{"compound": "a-InGaZnO₄", "system": "O atom (bonded to 2 Ga and 1 Zn; 3.47 Å from the defect) at interstitial H (charge -1; as H on metal; nearest metals Zn at 1.7 Å, Ga at 1.7 Å, Ga at 3.1 Å, In at 3.4 Å and In at 3.4 Å)", "method": "r2SCAN", "remark": "not checked against measurements; a learned potential made the glass; usually not the lowest form at this charge; includes a lasting rearrangement of the glass; without the cell's charged background, about 0.2 eV higher per unit of positive charge; with the core hole its sign may differ", "O 1s BE shift (initial state only) vs. mean O BE of the defect-free film [eV]": 0.28, "O 1s binding energy shift in the initial-state approximation, relative to the same atom without the defect [eV]": -0.07}